First-principles data

HSE06 (partly with r²SCAN force constants) + T-matrix and Boltzmann transport run on 4H-silicon carbide, In_Si center, 4H structure, h site of the Si sublattice, defect charge -1, 1 × 10^20 defects per cm³, scattering by free carriers omitted, mean over directions (remark: the same calculation in r2SCAN missed its lab check on dopants that give free carriers; the defect's scattering is probably a little low; from a small supercell, whose images affect the defect strongly) finished: relative reduction in κ_ph (300 K) = 63 %, thermal resistivity increment ΔW (300 K) = 3.6 m K/kW
PBEsol (partly with r²SCAN force constants) + T-matrix and Boltzmann transport run on wurtzite AlN (P63mc), O on N's site, charge +1, no free-carrier scattering, 1e20 defects/cm³, averaged over directions (remark: the same calculation in r2SCAN missed its lab check on dopants that give free carriers; the defect's scattering is probably a little low) finished: relative reduction in κ_ph (300 K) = 13 %, thermal resistivity increment ΔW (300 K) = 0.48 m K/kW
r²SCAN + T-matrix and Boltzmann transport run on corundum (alumina), Sn_Al center, +1 charge state, 1 × 10²⁰ defects per cm³, excluding scattering by free carriers, isotropic average (remark: this method missed its lab check on dopants that give free carriers; the defect's scattering is probably a little low) finished: relative reduction in κ_ph (300 K) = 26 %, thermal resistivity increment ΔW (300 K) = 8.8 m K/kW
r²SCAN + T-matrix and Boltzmann transport run on c-silicon, Ar_i center, charge q = 0, n_def = 1×10²⁰ cm⁻³ (remark: this method missed its lab check) finished: relative reduction in κ_ph (300 K) = 48 %, thermal resistivity increment ΔW (300 K) = 5.5 m K/kW
PBEsol (partly with r²SCAN force constants) + T-matrix and Boltzmann transport run on C (Fd-3m), K on C's site, charge +1, 2 unpaired electrons, no free-carrier scattering, 1e20 defects/cm³ (remark: the same calculation in r2SCAN missed its lab check on dopants that give free carriers; leaves out scattering by the defect's spin or reorientation; from a small supercell, whose images affect the defect strongly; rough, as it relaxed to another structure than r2SCAN's; that move may be an artifact of one k-point; rough, as its distortion may be an artifact of one k-point) finished: relative reduction in κ_ph (300 K) = 78 %, thermal resistivity increment ΔW (300 K) = 1.5 m K/kW
HSE06 (partly with r²SCAN force constants) + T-matrix and Boltzmann transport run on zinc blende gallium arsenide, Hf_Ga center, defects of charge +1 at 1 × 10²⁰ cm⁻³, no scattering by free electrons or holes (remark: the same calculation in r2SCAN missed its lab check on dopants that give free carriers; the defect's scattering is probably a little low; from a small supercell, whose images affect the defect strongly) finished: relative reduction in κ_ph (300 K) = 50 %, thermal resistivity increment ΔW (300 K) = 22 m K/kW